[r²SCAN+rVV10] W₂Mo₈AlNi [No. 2]: electronic density of states near the Fermi level (within about 0.4 eV) = 0.784 states/eV per atom
[PBEsol+SOC] U₂RuGa₈ [No. 123], +0.8% uniaxial strain along [001] (remark: not the ground state; doubtful): electronic density of states near the Fermi level (within about 0.4 eV) = 1.166 states/eV per atom, max. atomic spin moment ms = 1.020 μ_B, maximum absolute site-resolved orbital moment m_orb = 1.188 μ_B
[SOGGA] La₃Ni₂N₆ [No. 139]: electronic density of states near the Fermi level (within about 0.4 eV) = 0.683 states/eV per atom
[HSE06] FeSnPb [No. 46], no spin: electronic density of states near the Fermi level (within about 0.4 eV) = 0.403 states/eV per atom, total energy with respect to the ferromagnetically initialised solution = 1977 meV per Fe atom
[WC] Ni2InSn3 [Pn-3m]: electronic density of states near the Fermi level (within about 0.4 eV) = 0.356 states/eV per atom
[optPBE-vdW] ZrTaV₄ [No. 8]: electronic density of states near the Fermi level (within about 0.4 eV) = 1.500 states/eV per atom
[r²SCAN] TaNb₂MoW₁₂ [No. 69], at 16 GPa: electronic density of states near the Fermi level (within about 0.4 eV) = 0.391 states/eV per atom
[GGA-PBEsol] W₆Si₃C₂N [No. 3], -0.5% biaxial strain in the (001) plane: electronic density of states near the Fermi level (within about 0.4 eV) = 0.465 states/eV per atom, E(ε) − E(0) = 0.846 meV atom⁻¹, average in-plane normal stress (+ tensile, − compressive) = -2.318 GPa